DFT results

r2SCAN+rVV10 predicts that Cs2NiCrS4 (Fddd) has an EFG V$_{zz}$ (S) of -3.64 ×10²¹ V/m², a sulfur electric field gradient (EFG) asymmetry parameter of 0.24, a S quadrupolar coupling magnitude of 6.11 MHz and a highest-frequency S NQR line of 3.09 MHz.
r2SCAN meta-GGA gives tetragonal B$_{4}$Co$_{4}$U (P4$_{2}$/nmc, tetragonal) an EFG V$_{zz}$ (Co) of -2.14 ×10²¹ V/m², a cobalt electric field gradient (EFG) asymmetry parameter of 0.49, a Co quadrupolar coupling magnitude of 21.7 MHz, a highest-frequency Co NQR line of 4.54 MHz, an EFG V$_{zz}$ (B) of -0.75 ×10²¹ V/m² and a boron electric field gradient (EFG) asymmetry parameter of 0.15.
r2SCAN meta-GGA predicts that hexagonal Ce$_{3}$GaMnS$_{7}$ (P6$_{3}$, hexagonal) has an EFG V$_{zz}$ (Mn) of -0.51 ×10²¹ V/m², a manganese electric field gradient (EFG) asymmetry parameter of 0.00, a Mn quadrupolar coupling magnitude of 4.06 MHz, a highest-frequency Mn NQR line of 1.22 MHz, an EFG V$_{zz}$ (Ga) of -0.78 ×10²¹ V/m² and a gallium electric field gradient (EFG) asymmetry parameter of 0.00.
r2SCAN+rVV10 gives SnNbF7 (P21/m) an EFG V$_{zz}$ (Sn) of -9.40 ×10²¹ V/m², a tin electric field gradient (EFG) asymmetry parameter of 0.45, an EFG V$_{zz}$ (Nb) of 5.61 ×10²¹ V/m², a niobium electric field gradient (EFG) asymmetry parameter of 0.73, a Nb quadrupolar coupling magnitude of 43.4 MHz and a highest-frequency Nb NQR line of 6.91 MHz.